* Ni2ZrMg [Amm2]: HSEsol+SOC electronic DOS in a window of about ±0.2 eV centered on the Fermi energy 0.557 states/eV per atom
* Nb5MoSn2 [P-4m2]: HISS+SOC electronic DOS in a window of about ±0.2 eV centered on the Fermi energy 0.694 states/eV per atom
* ZnTi2Ge3 [Amm2], +2% (100) biaxial strain: HSE12s electronic DOS in a window of about ±0.2 eV centered on the Fermi energy 0.394 states/eV per atom, energy difference ΔE with respect to the unstrained lattice 8.131 meV/atom, direction-averaged in-plane stress σ_ip (positive for tension) 4.000 GPa
* GaY2Si2 [Immm]: vdW-DF3-opt1 electronic DOS in a window of about ±0.2 eV centered on the Fermi energy 0.490 states/eV per atom
* In4PAsBi2 [P-42m], using the In4PAsSb2 cell parameters: DFT (PBEsol) electronic DOS in a window of about ±0.2 eV centered on the Fermi energy 0.041 states/eV per atom
* Li8Cr [I4/mmm]: PBEsol+SOC electronic DOS in a window of about ±0.2 eV centered on the Fermi energy 0.429 states/eV per atom, maximum site-projected spin moment 4.017 μB, largest magnitude of the atomic orbital moment μ_L 0.014 μB
* AlCuMo [P4/nmm]: r2SCAN+SOC electronic DOS in a window of about ±0.2 eV centered on the Fermi energy 0.373 states/eV per atom
* GaCuPdRu [Pmmm]: HSE06 hybrid DFT electronic DOS in a window of about ±0.2 eV centered on the Fermi energy 0.530 states/eV per atom, Fermi-surface average of v_F 4.015 10⁵ m/s
* InAu2AgSb2 [P-4m2]: AM05 electronic DOS in a window of about ±0.2 eV centered on the Fermi energy 0.334 states/eV per atom
* vanadium diboride (VB2) [R-3m]: BEEF-vdW electronic DOS in a window of about ±0.2 eV centered on the Fermi energy 0.207 states/eV per atom
* CuAgBa2S4 [P4/mmm]: r2SCAN+rVV10 electronic DOS in a window of about ±0.2 eV centered on the Fermi energy 0.337 states/eV per atom
* Sc6Y2C [Fm-3m]: r2SCAN meta-GGA electronic DOS in a window of about ±0.2 eV centered on the Fermi energy 1.696 states/eV per atom
* 4H-metallic silver [P6_3/mmc], +1% (0001) biaxial strain: r2SCAN-L electronic DOS in a window of about ±0.2 eV centered on the Fermi energy 0.280 states/eV per atom, Fermi-surface average of v_F 13.65 10⁵ m/s, direction-averaged in-plane stress σ_ip (positive for tension) 1.483 GPa
* Al3IrTi2 [R-3m]: TPSS electronic DOS in a window of about ±0.2 eV centered on the Fermi energy 0.767 states/eV per atom
* Y6O [P-31m]: HSE12 electronic DOS in a window of about ±0.2 eV centered on the Fermi energy 1.041 states/eV per atom
* Ba2SbBr [P4/mmm], using the Sr2SbBr cell parameters: SOGGA electronic DOS in a window of about ±0.2 eV centered on the Fermi energy 0.160 states/eV per atom, Fermi-surface average of v_F 4.066 10⁵ m/s
* TiMoZn4 [P4/mmm]: HSEsol+SOC electronic DOS in a window of about ±0.2 eV centered on the Fermi energy 0.256 states/eV per atom
* ScPd2Zn3 [P6/mmm]: DFT-LDA electronic DOS in a window of about ±0.2 eV centered on the Fermi energy 0.566 states/eV per atom
* NiCoZr2 [P2_1/m], under an applied pressure of 4 GPa: r2SCAN meta-GGA electronic DOS in a window of about ±0.2 eV centered on the Fermi energy 0.788 states/eV per atom
* WHf4 [I4/m]: optB88-vdW electronic DOS in a window of about ±0.2 eV centered on the Fermi energy 1.262 states/eV per atom
* Sn2Sc [Cmcm]: optB86b-vdW electronic DOS in a window of about ±0.2 eV centered on the Fermi energy 0.479 states/eV per atom
* TlAuBa2O4 [P4/mmm], using the Ba2AuInO4 cell parameters: DFT (PBEsol) electronic DOS in a window of about ±0.2 eV centered on the Fermi energy 0.036 states/eV per atom
* Ba2Al4Si3Sn [P-4m2]: AM05 electronic DOS in a window of about ±0.2 eV centered on the Fermi energy 0.370 states/eV per atom
* VZnAg2Te4 [I-4]: r2SCAN meta-GGA electronic DOS in a window of about ±0.2 eV centered on the Fermi energy 0.308 states/eV per atom, spin polarization P close to the Fermi level 94.51 %, maximum site-projected spin moment 1.599 μB
* PdAu2Zn [I-4m2]: HSEsol electronic DOS in a window of about ±0.2 eV centered on the Fermi energy 0.200 states/eV per atom, Fermi-surface average of v_F 13.31 10⁵ m/s
* Pd2W [Immm], +3% (001) biaxial strain: r2SCAN-L electronic DOS in a window of about ±0.2 eV centered on the Fermi energy 0.616 states/eV per atom, Fermi-surface average of v_F 4.941 10⁵ m/s, energy difference ΔE with respect to the unstrained lattice 35.95 meV/atom, direction-averaged in-plane stress σ_ip (positive for tension) 12.41 GPa
* Ir2WTiY [I-4m2]: MS-B86bl electronic DOS in a window of about ±0.2 eV centered on the Fermi energy 0.643 states/eV per atom
* YGe2 [I4/mmm]: HSE06 hybrid DFT electronic DOS in a window of about ±0.2 eV centered on the Fermi energy 0.291 states/eV per atom, Fermi-surface average of v_F 9.341 10⁵ m/s
* InAgPdHf [F-43m]: sX-LDA electronic DOS in a window of about ±0.2 eV centered on the Fermi energy 0.303 states/eV per atom, Fermi-surface average of v_F 6.689 10⁵ m/s
* NbHfSi2As2 [P4mm]: MS1 electronic DOS in a window of about ±0.2 eV centered on the Fermi energy 0.240 states/eV per atom
* Nb3Mo4 [R-3m]: r2SCAN meta-GGA electronic DOS in a window of about ±0.2 eV centered on the Fermi energy 0.489 states/eV per atom
* CrB-type tantalum monoboride: rev-vdW-DF2 electronic DOS in a window of about ±0.2 eV centered on the Fermi energy 0.214 states/eV per atom, Fermi-surface average of v_F 6.448 10⁵ m/s